Calculated properties

* Ti single atom on pristine 1H-phase WSe2 monolayer, free-standing, at its adsorption site: r2SCAN+rVV10 (remark: this method missed its lab check) vertical distance from the sheet midplane 3.30 angstrom
* Cl occupying the oxygen site in amorphous 1:3:2 In-Ga-Zn oxide, in place of an O atom that had two Ga neighbors at 1.82 and 1.88 Å and one Zn neighbor at 1.94 Å: HISS (remark: a learned potential made the glass; not checked against measurements; one site in one model) energy change on filling the oxygen vacancy from ½Cl2 (charge 0 before and +1 after, Fermi level at the conduction band edge, negative if favourable) -1.10 eV, energy change on filling the oxygen vacancy from ½Cl2 (charge +2 before and +1 after, Fermi level at the conduction band edge, negative if favourable) -3.37 eV
* gaseous TiHF⁻, doublet, anion of: fluorohydridotitanium: B2GP-PLYP-D3(BJ)//ωB97X-D3(BJ) (remark: a ground state's spin is unsure) relative electronic energy of the quartet state (doublet = 0) 0.08 eV
* elementary step CH3CH* → CH3* + CH* over the Si termination of hexagonal MoSi2(10-11): harmonic transition-state theory on optB88-vdW//rev-vdW-DF2 (remark: the same calculation in rev-vdW-DF2 missed its lab check on barriers) log10 of the rate constant of the forward reaction in s⁻¹ at 200 °C -5.4, log10 of the rate constant of the forward reaction in s⁻¹ at 300 °C -2.1, log10 of the rate constant of the forward reaction in s⁻¹ at 400 °C 0.2, base-10 logarithm of the per-site reverse rate constant in s⁻¹ at 300 °C and unit coverages -3.0
* the gas-phase dissociative ionization e⁻ + HfH3(SH) → HfH3⁺ + SH + 2 e⁻: CCSD(T)//ωB97X-D3(BJ) (remark: not checked against measurements) thermochemical threshold at 0 K 11.65 eV
* AlMe3 adsorbed on AlN(0001), with NH2 on three in four of the top Al atoms and NH3 on the rest, not dissociated, surface concentration 1.00E14 cm-2: r2SCAN+rVV10 (remark: not checked against measurements; the slab has an unscreened polarization field) ΔE_ads relative to ½ Al2(CH3)6(g) -0.61 eV
* beta-Ga2O3 (C2/m) containing 3.2×10²¹ hafnium atoms per cubic centimeter in place of 8.33% of its gallium atoms, periodically repeated neutral dopants, site with 6 O neighbors, r2SCAN lattice constants of the pristine host, no SOC: LAK on r2SCAN geometries (remark: not checked against measurements) Fermi level position above the CBM (pristine host, same electron density, compensating jellium) 1.889 eV
* α-cristobalite SiO2(101) with 4.9 F per nm², etch step (*O)3SiF + Cl(g) → (*O)2SiClF + *O• (Cl• breaking the Si-O back bond, from the Si side), 1.63 nm² cell: HSE06-D3(BJ)//r2SCAN+rVV10 computed energy gap Eg of the thin slab with its surface states prior to the reaction 8.23 eV, E_HOMO (slab, before reaction, vs. vacuum) -10.3 eV, LUMO level of the slab before the etch step (E_vac = 0) -2.07 eV, computed transition-state bandgap of the thin slab with surface states 1.72 eV, computed thin-slab energy gap with the products still on the surface, taking surface states into account 3.16 eV